Computed values

Q: What does WC give for Nb substituting for Mo in a sheet of MoSe2 (25% Nb)?
A: The electron work function is 5.5 eV.

Experiment gives VO2 (P21/c) a work function of 4.81 eV.
Q: What does DFT (PBEsol) give for a (100)-oriented rutile VO₂ surface (slab thickness = 11.3 Å)?
A: The electron work function is 5.7 eV.